{"compound": "SnSi7C6Ge2", "space_group": "No. 6", "system": "neutral Sn(Si) defect (site 7 of 7), 32-atom host supercell", "method": "r2SCAN+D3(BJ)-ATM", "density of states within about 0.4 eV of the Fermi energy [states/eV per atom]": 0.094}
{"compound": "HfNi2Si2", "space_group": "No. 139", "system": "Ga(Si) defect, sublattice concentration 1/10", "method": "DFT (PBEsol)", "density of states within about 0.4 eV of the Fermi energy [states/eV per atom]": 0.558}
{"compound": "VPBr", "space_group": "No. 186", "method": "PBE+D3(BJ)", "remark": "doubtful", "density of states within about 0.4 eV of the Fermi energy [states/eV per atom]": 0.661, "spin polarisation in the vicinity of the Fermi level [%]": -6.93}
{"compound": "NbMo2", "space_group": "No. 164", "system": "Sn(Nb) defect, +2.4% biaxial strain in the (0001) plane (cubic {111}), 11.1% Sn substitution", "method": "DFT (PBEsol)", "density of states within about 0.4 eV of the Fermi energy [states/eV per atom]": 0.635}
{"compound": "CoIrSi2", "space_group": "No. 31", "method": "PBE+rVV10L", "density of states within about 0.4 eV of the Fermi energy [states/eV per atom]": 0.438, "excess enthalpy over a mechanical mixture of Pnma IrSi and Pnma CoSi [meV per atom]": 12.54}
{"compound": "CaGeSi", "space_group": "No. 8", "system": "Zn(Si) defect, sublattice concentration 1/12", "method": "DFT (PBE)", "remark": "doubtful: the average over energy may be far from the value at the Fermi level itself, and can even change the other way", "density of states within about 0.4 eV of the Fermi energy [states/eV per atom]": 0.195}
{"compound": "SrAlSi", "space_group": "No. 187", "system": "Ga(Al) defect, sublattice concentration 1/8", "method": "LAK", "density of states within about 0.4 eV of the Fermi energy [states/eV per atom]": 0.346}
{"compound": "1T-titanium(IV) sulfide", "space_group": "No. 164", "system": "Sc(Ti) defect, biaxial ε∥ = +3% on (0001), 16.7% Sc", "method": "r2SCAN+rVV10", "density of states within about 0.4 eV of the Fermi energy [states/eV per atom]": 0.178}
{"compound": "tungsten digermanide (WGe2)", "space_group": "No. 139", "system": "Ta(W) defect, Ta doping level: 11.1%", "method": "WC", "density of states within about 0.4 eV of the Fermi energy [states/eV per atom]": 0.311}
{"compound": "TiHfCN", "space_group": "R3m", "system": "Ta substituting for Hf, 1 in 7", "method": "DFT (PBEsol)", "density of states within about 0.4 eV of the Fermi energy [states/eV per atom]": 0.294}
{"compound": "RuPdSi4", "space_group": "No. 166", "method": "LAK", "density of states within about 0.4 eV of the Fermi energy [states/eV per atom]": 0.340}
{"compound": "tungsten semicarbide (W2C)", "space_group": "No. 162", "system": "neutral V(C) defect (site 1 of 2), 27-atom host supercell", "method": "r2SCAN meta-GGA", "density of states within about 0.4 eV of the Fermi energy [states/eV per atom]": 0.470}
{"compound": "molybdenum mononitride (MoN)", "space_group": "No. 194", "system": "Mn(Mo) defect (site 1 of 2), Mn doping level: 6.25%", "method": "DFT (PBEsol)", "density of states within about 0.4 eV of the Fermi energy [states/eV per atom]": 0.425, "spin polarisation in the vicinity of the Fermi level [%]": 12.73, "total magnetic moment per cell [Bohr magnetons]": 2.771, "maximum local spin moment [Bohr magnetons]": 2.728}
{"compound": "Ti2MoReS8", "space_group": "Pmm2", "method": "PBE+D3(BJ)", "density of states within about 0.4 eV of the Fermi energy [states/eV per atom]": 0.435}
{"compound": "MoIr3", "space_group": "No. 221", "system": "neutral O(i) defect, 32-atom host supercell", "method": "DFT (PBEsol)", "density of states within about 0.4 eV of the Fermi energy [states/eV per atom]": 0.741}
{"compound": "In3B2AlSb6", "space_group": "No. 3", "system": "Sn(Sb) defect (next to 1 B), sublattice concentration 1/12", "method": "DFT (PBEsol)", "density of states within about 0.4 eV of the Fermi energy [states/eV per atom]": 0.180}
{"compound": "NbSi3C4", "space_group": "No. 156", "system": "neutral Si(Nb) defect, 32-atom host supercell", "method": "LAK", "density of states within about 0.4 eV of the Fermi energy [states/eV per atom]": 0.148}
{"compound": "Ag6InSn", "space_group": "No. 123", "system": "neutral In(Sn) defect, 32-atom host supercell", "method": "DFT (PBEsol)", "density of states within about 0.4 eV of the Fermi energy [states/eV per atom]": 0.312}
{"compound": "TaMoSe4", "space_group": "No. 164", "system": "I(Se) defect (site 2 of 4), sublattice concentration 1/24", "method": "PBE+D3(BJ)", "density of states within about 0.4 eV of the Fermi energy [states/eV per atom]": 0.324}
{"compound": "D019 Ti3In", "space_group": "P63/mmc", "system": "Ag substituting for In, 1 in 6", "method": "DFT-LDA", "density of states within about 0.4 eV of the Fermi energy [states/eV per atom]": 1.262}
{"compound": "GaAl", "space_group": "No. 166", "system": "Sn(Al) defect, sublattice concentration 1/16", "method": "DFT (PBE)", "remark": "doubtful", "density of states within about 0.4 eV of the Fermi energy [states/eV per atom]": 0.403}
{"compound": "WAlN2", "space_group": "P3m1", "system": "Co substituting for Al, 25% Co", "method": "DFT (PBE)", "density of states within about 0.4 eV of the Fermi energy [states/eV per atom]": 0.494}
{"compound": "Si3C", "space_group": "No. 44", "method": "r2SCAN meta-GGA", "density of states within about 0.4 eV of the Fermi energy [states/eV per atom]": 0.105, "VRH shear modulus G [GPa]": 95.59, "modulus of elasticity (Hill average) [GPa]": 232.3, "alloy formation energy referenced to the P63/mmc phases of silicon and carbon [meV per atom]": 114.5, "VRH Poisson's ratio": 0.215, "estimated Vickers hardness (empirical correlation) [GPa]": 14.43}
{"compound": "SnGe6Si", "space_group": "No. 156", "method": "r2SCAN+rVV10", "density of states within about 0.4 eV of the Fermi energy [states/eV per atom]": 0.060}
{"compound": "SnReS4", "space_group": "P-6m2", "system": "Se substituting for S (next to 3 Re), 1 in 16", "method": "PBE+D3(BJ)", "density of states within about 0.4 eV of the Fermi energy [states/eV per atom]": 0.348}
{"compound": "elemental silver (Ag)", "space_group": "No. 225", "method": "PBE+rVV10L", "density of states within about 0.4 eV of the Fermi energy [states/eV per atom]": 0.315}
{"compound": "L10 PdPt", "method": "WC", "remark": "doubtful", "density of states within about 0.4 eV of the Fermi energy [states/eV per atom]": 1.523}
{"compound": "Be3Ti", "space_group": "C2/m", "system": "neutral Ti vacancy (16-fold site), 36-atom cell", "method": "r2SCAN+rVV10", "density of states within about 0.4 eV of the Fermi energy [states/eV per atom]": 0.374, "spin polarisation in the vicinity of the Fermi level [%]": 3.15, "total magnetic moment per cell [Bohr magnetons]": 5.47, "maximum local spin moment [Bohr magnetons]": 0.629}
{"compound": "calcium diazenide (CaN2)", "space_group": "No. 139", "system": "C(N) defect, sublattice concentration 1/16", "method": "r2SCAN meta-GGA", "density of states within about 0.4 eV of the Fermi energy [states/eV per atom]": 0.438}
{"compound": "Zr2Ti2C3N", "space_group": "No. 160", "method": "revTPSS", "density of states within about 0.4 eV of the Fermi energy [states/eV per atom]": 0.205}
{"compound": "SnGeSi3", "space_group": "No. 160", "method": "r2SCAN+rVV10+SOC", "density of states within about 0.4 eV of the Fermi energy [states/eV per atom]": 0.041}
{"compound": "B4N3P", "space_group": "Cm", "system": "O substituting for N (site 2 of 3), 1 in 15", "method": "DFT (PBEsol)", "density of states within about 0.4 eV of the Fermi energy [states/eV per atom]": 0.177}